Simulation summary

Mo₂TaTi₂ in R3̄m, No. 166, (112̄0) face by r2SCAN meta-GGA → surface energy 2.46 J/m2
BiSc₂O in P4/nmm, No. 129 by r2SCAN meta-GGA → elongation of the equilibrium shape 1, flatness of the equilibrium shape 1.464, share of the equilibrium shape on its main form of face 38 %, mean surface energy of the equilibrium shape 0.74 J/m², formation energy of a 5 nm particle -1.888 eV per atom, sphericity of the equilibrium shape 0.89
V₂Cu₃O₈ in P1̄, No. 2 by HSE06 hybrid DFT → formation energy -1.65 eV/atom
Cu2FeGeSe4 in I-42m, (001) surface by r2SCAN meta-GGA → surface energy 0.38 J/m2
HfAs₂ in Pnma, No. 62 by r2SCAN meta-GGA → shear modulus 80 GPa, Young's modulus 198 GPa
BaGe₃O₄ in P6̄2c, No. 190, (303̄1) face by r2SCAN meta-GGA (remark: may be polar) → surface energy 0.60 J/m2
OsBi₂₄Te₂₃Se₂₄ in Cm, No. 8, (001) face by r²SCAN+rVV10 → surface energy 0.34 J/m2
SrUO4 in Pbcm by an optimally tuned hybrid with spin-orbit coupling → calculated band gap 3.96 eV
V7Sn in I4/mmm by r2SCAN meta-GGA → share of the equilibrium shape on {001} 20.7 %
BaMgBiF in P4/nmm, Cs on Ba's site by the study of a defect (r²SCAN+rVV10, against HSE06's band edges) → defect's formation energy in mid-gap, under the growth that favours it 0.62 eV
VMnO₃-II, (100) face by r²SCAN+U → adsorption energy of H on an anion -0.72 eV
Sr2Ni in Pnma by r2SCAN meta-GGA → shear modulus 10 GPa, Young's modulus 25 GPa
MgCdTe2 in P-4m2, neutral Te vacancy, Te-rich by r²SCAN+rVV10 → formation energy 3.20 eV
Zn₁₆Pr₂Li in R3m, No. 160 by r2SCAN meta-GGA (remark: 4f levels left out) → calculated band gap 0.00 eV
double perovskite DyBa₂SbO₆ by r2SCAN meta-GGA → depth of the self-trapped hole's level 1.51 eV, hole self-trapping energy 0.37 eV
Ta2NiSe4 in P-3m1, scheme: MBD-FI, parts: layers by HSE06 without dispersion (on r²SCAN+rVV10's structures) → exfoliation energy in HSE06 without a dispersion term -1.3 meV/Å²
CuAu-I Ga₀.₅Al₀.₅As by r2SCAN meta-GGA → calculated band gap 1.46 eV
CoSb₁₆Si₁₅Te₄₈ in R3, No. 146 by r²SCAN+rVV10 → bulk modulus 25 GPa
KNaBi2Ti4O12 in Amm2 by HSE06 hybrid DFT → calculated band gap 3.98 eV
CuGePS in R3m by r²SCAN+rVV10 → shear modulus 46 GPa, Young's modulus 119 GPa
Cr₂CoMg₂₈CaO₃₂ in Fmm2, No. 42 by HSE06 hybrid DFT → formation energy -2.67 eV/atom
PtZr₄Si in P4/mcc, No. 124 by r2SCAN meta-GGA → volume 19.9 Å³/atom
La15Ni8O32 in Cm, interstitial F by r²SCAN+U → binding energy of one added F atom 3.09 eV, volume that one added F atom takes up 7.6 Å³, change of the cell's net moment with one F atom added -1 μB
tongbaite (Cr₃C₂) by r2SCAN meta-GGA → calculated band gap 0.00 eV; vs observed: band gap 0 eV (metallic, no gap)